Calculated properties

Compound, Case, Method, Remark, Net Si growth per cycle (100 °C) [atoms/nm²], Net Ti growth per cycle (100 °C) [atoms/nm²], Net Si growth per cycle (200 °C) [atoms/nm²], Net Ti growth per cycle (200 °C) [atoms/nm²]
"thermal ALD of TiSi2 on Si/Ti-terminated C54-TiSi2(131) (axes a < b < c) from Ti(N(CH3)2)3Cp, then SiH4, then H2", "doses: 10 Pa for 2 s then 100 Pa for 10 s then 100 Pa for 10 s, with 5 s purges", a mean-field microkinetic model on rev-vdW-DF2 (worse than guessing on published processes), "this model missed its lab check; the precursor already loosens a ligand as it lands; the model has no sink for the precursor's carbon, so any that stays limits growth; saturation is unsure, as dense layers rebuild the surface; no growth of TiSi2, with solid SiC favoured; that may be false, as this functional puts deposition too far uphill", 0.00, 0.00, 0.00, 0.00